With r2SCAN+rVV10, we obtain for (diisopropylamino)silane adsorbed on a full inhibitor layer of aniline (bound by aniline → C6H6N* + ½ H2; 2.6 per nm²), less one molecule per cell, on pristine Mo(110) (1.54 nm² supercell) a nearest-neighbour distance from the molecule's H to surface Mo of 1.79 Å, a nearest-neighbour distance from the molecule's Si to surface Mo of 2.48 Å, a height of the precursor Si atom above the topmost heavy atom of the undisturbed layer of -0.4 Å and a net Bader charge on the adsorbed molecule of -0.77 e.
With r2SCAN+rVV10, we obtain for H2 adsorbed on amorphous Si3N4 with 4.3 NH2 and 4.3 NH per nm², carrying the product of N-H* + Mo(NtBu)2(NMe2)2 → N-Mo(NtBu)2(NMe2)* + HNMe2 (2.33 nm² supercell) (remark: one patch of a glass that a learned potential made; the slab has a lower form) a nearest-neighbour distance from the molecule's H to surface Mo of 3.37 Å and a net Bader charge on the adsorbed molecule of -0.01 e.